First-principles data

- Ca2Rh3Si5 (C2/c): r2SCAN meta-GGA shear modulus of elasticity 67 GPa, elastic modulus 172 GPa
- ordered Ta0.2Nb0.8C (I4/m): r2SCAN meta-GGA shear modulus of elasticity 216 GPa, elastic modulus 529 GPa
- α-LiBi: DFT-LDA shear modulus of elasticity 12 GPa, elastic modulus 33 GPa
- LaAl3(BO3)4 (R32): r²SCAN+U shear modulus of elasticity 86 GPa, elastic modulus 224 GPa
- tetragonal PbTiO3 (P4mm): r2SCAN meta-GGA shear modulus of elasticity 44 GPa, elastic modulus 110 GPa; vs lab value: Young's modulus 81 GPa (298 K)
- SrAg (Cmcm): r2SCAN meta-GGA shear modulus of elasticity 14 GPa, elastic modulus 37 GPa
- Er2TeO6 (P42/mnm): r2SCAN meta-GGA shear modulus of elasticity 81 GPa, elastic modulus 211 GPa
- Ba2GeP2 (P21/c): r²SCAN+rVV10 shear modulus of elasticity 26 GPa, elastic modulus 65 GPa
- MnCoGe4 (I4/m): r2SCAN meta-GGA shear modulus of elasticity 60 GPa, elastic modulus 150 GPa
- Rb2Cu2SnTe4 (C2/c): r2SCAN meta-GGA shear modulus of elasticity 9 GPa, elastic modulus 24 GPa
- YSnGe (Cmcm): r²SCAN+rVV10 shear modulus of elasticity 47 GPa, elastic modulus 117 GPa
- YCu2Si2 (I4/mmm): r2SCAN meta-GGA shear modulus of elasticity 80 GPa, elastic modulus 198 GPa